Computed values

## gaseous SeO2(OH)⁺, singlet, cation of: hydroxodioxoselenium
ωB97X-D3(BJ) results
shortest Se-O distance (center to ligand): 1.561 Å
longest Se-O distance (center to ligand): 1.678 Å
smallest O-Se-O angle: 111 degrees
largest O-Se-O angle: 134 degrees